According to vdW-DF-C09, Ni$_2$PdPtGe$_4$ (Pm, #6) (uniaxial [001] strain of -3%, laterally clamped) has a density of electronic states g(E) within roughly 0.2 eV on either side of the Fermi level of 0.279 states/eV per atom.

According to TPSS, Ta$_2$SrBaO$_6$ (P4/mmm, #123) (remark: doubtful) has a density of electronic states g(E) within roughly 0.2 eV on either side of the Fermi level of 0.242 states/eV per atom.

According to TPSS, V$_3$Hf (P4/mmm, #123) has a density of electronic states g(E) within roughly 0.2 eV on either side of the Fermi level of 1.545 states/eV per atom and a mean magnitude of the group velocity on the Fermi surface of 2.901 10⁵ m/s.

At the GFN1-xTB (tight binding) level, MoSi$_3$C$_4$ (P3m1, #156) shows a density of electronic states g(E) within roughly 0.2 eV on either side of the Fermi level of 0.427 states/eV per atom, a G$_H$ of 65.89 GPa, a Hill Young's modulus E$_H$ of 174.3 GPa, an elastic modulus C$_{11}$ of 297.0 GPa, an elastic modulus C$_{12}$ of 130.1 GPa and an elastic modulus C$_{13}$ of 76.37 GPa.

According to PBEsol, Si$_2$CGe (P$\bar{4}$m2, #115) has a density of electronic states g(E) within roughly 0.2 eV on either side of the Fermi level of 0.222 states/eV per atom, a mean magnitude of the group velocity on the Fermi surface of 5.206 10⁵ m/s, an elastic modulus C$_{11}$ of 131.5 GPa, an elastic modulus C$_{12}$ of 134.6 GPa, an elastic modulus C$_{13}$ of 93.61 GPa and an elastic modulus C$_{33}$ of 223.7 GPa.

At the LDA level, ordered Sn$_{0.625}$Si$_{0.375}$ (P1, #1) shows a density of electronic states g(E) within roughly 0.2 eV on either side of the Fermi level of 0.198 states/eV per atom.

According to PBE, ordered Sn$_{0.5}$Ge$_{0.5}$ (Fmmm, #69) (+3.6% [100]/[010] shear strain) has a density of electronic states g(E) within roughly 0.2 eV on either side of the Fermi level of 0.413 states/eV per atom, a mean magnitude of the group velocity on the Fermi surface of 8.596 10⁵ m/s, a strain energy of 2.989 meV atom⁻¹ and a τ of 0.962 GPa.

At the PBE level, Cu$_3$PAs (P$\bar{6}$m2, #187) (P = 2 GPa) shows a density of electronic states g(E) within roughly 0.2 eV on either side of the Fermi level of 0.745 states/eV per atom.

According to PBE, Pb$_5$InY$_2$ (I4/mmm, #139) has a density of electronic states g(E) within roughly 0.2 eV on either side of the Fermi level of 0.572 states/eV per atom, a G$_H$ of 14.17 GPa, a Hill Young's modulus E$_H$ of 38.81 GPa, an elastic modulus C$_{11}$ of 71.97 GPa, an elastic modulus C$_{12}$ of 32.36 GPa and an elastic modulus C$_{13}$ of 44.19 GPa.

According to PBEsol, TiGeSi (C2/c, #15) (under biaxial strain of -1.6% in the (001) plane) has a density of electronic states g(E) within roughly 0.2 eV on either side of the Fermi level of 0.363 states/eV per atom, a strain energy of 8.596 meV atom⁻¹ and a mean in-plane stress (negative in compression) of -5.438 GPa.

According to PBEsol, PdRuSi (P-62m) (+2% biaxial strain in the (0001) plane, other dimensions held) has a density of electronic states g(E) within roughly 0.2 eV on either side of the Fermi level of 0.919 states/eV per atom, a spin polarization near E$_F$ of -7.67 %, a largest atomic spin magnetic moment of 0.241 μB and a mean in-plane stress (negative in compression) of 9.322 GPa.

At the LDA level, SSeTe2V2 (P3m1) shows a density of electronic states g(E) within roughly 0.2 eV on either side of the Fermi level of 0.760 states/eV per atom, a spin polarization near E$_F$ of -30.45 % and a largest atomic spin magnetic moment of 0.958 μB.

At the WC level, NbSi$_2$C$_3$ (I$\bar{4}$m2, #119) shows a density of electronic states g(E) within roughly 0.2 eV on either side of the Fermi level of 0.431 states/eV per atom.

According to LDA, Zr$_2$Nb$_2$N$_3$ (I4/mmm, #139) has a density of electronic states g(E) within roughly 0.2 eV on either side of the Fermi level of 0.479 states/eV per atom.

According to PBE, V$_2$TiZrSi$_4$ (Pmmm, #47) has a density of electronic states g(E) within roughly 0.2 eV on either side of the Fermi level of 0.561 states/eV per atom.

According to PBEsol, NiPt$_2$Pd$_3$Si$_3$ (Pm, #6) has a density of electronic states g(E) within roughly 0.2 eV on either side of the Fermi level of 0.212 states/eV per atom.